a-InGaZnO4 model prepared by cooling at 270 K/ps, Zn atom (bonded to 5 O; 3.49 Å from the defect) at interstitial H (charge -1; as a hydroxyl; nearest metals Ga at 2.4 Å, In at 2.5 Å, Zn at 2.5 Å, In at 2.8 Å and In at 2.8 Å) by DFT-r2SCAN (remark: such values missed their lab check; a learned potential made the glass; metals trap two of the electrons, and in HSE06 such forms are almost never as stable as charge +1; includes a lasting rearrangement of the glass; the sign means little, as η is near 1) → quadrupole coupling C_Q of ⁶⁷Zn 12.5 MHz, field-gradient asymmetry η 0.93